Calculated properties

Compound	Theory	Remark	Solute segregation energy from the preferred site in bulk copper (negative for binding) [eV]
Au diffusion in the Σ9 symmetric tilt grain boundary of fcc Cu with (221) boundary plane and [1-10] tilt axis	RPBE	the same calculation in r2SCAN missed its lab check	-0.17